{"formula": "Sc2SeO6", "sg": "P321, trigonal", "case": "T = 600 K", "xc": "r²SCAN", "cutoff frequency for 50% of the phonon heat transport [1/cm]": 69, "cutoff frequency for 90% of the phonon heat transport [1/cm]": 192}
{"formula": "gadolinium hafnate", "sg": "C2/m, monoclinic", "case": "T = 600 K", "xc": "r²SCAN", "median free path of the heat carriers [nm]": 15, "median group speed of heat-conducting phonon modes [km s⁻¹]": 2.5, "κ-weighted median phonon relaxation time [ps]": 5.9}
{"formula": "Cu2InF6", "sg": "Pnnm, orthorhombic", "xc": "r²SCAN", "remark": "without LO-TO splitting", "maximum zone-center phonon frequency (no LO-TO splitting) [1/cm]": 506}
{"formula": "yttrium thiophosphate", "sg": "I4_1/acd, tetragonal", "case": "T = 600 K", "xc": "r²SCAN", "κ_lat [W m⁻¹ K⁻¹]": 0.97, "lattice thermal conductivity κ_pure of isotopically pure material [W m⁻¹ K⁻¹]": 0.97, "phonon thermal conductivity κph in grains of size 100 nm [W m⁻¹ K⁻¹]": 0.80, "thermal diffusivity of the lattice [mm²/s]": 0.56, "ρc_v [MJ/(m³ K)]": 1.73, "heat-capacity-weighted anharmonic linewidth-to-frequency ratio in percent": 6.8}